Calculated properties

| Formula | Space group | Functional | Ir 5d orbital occupancy per atom | Iridium 5d band centre (filled states only, Fermi level at zero) [eV] | Pd 4d orbital occupancy per atom | Palladium 4d band centre (filled states only, Fermi level at zero) [eV] | Ge 4s orbital occupancy per atom | Germanium 4s band centre (filled states only, Fermi level at zero) [eV] |
|---|---|---|---|---|---|---|---|---|
| SrIrPdGe2 | P4/nmm | r2SCAN meta-GGA | 8.2 | -2.81 | 9.3 | -3.45 | 1.5 | -9.02 |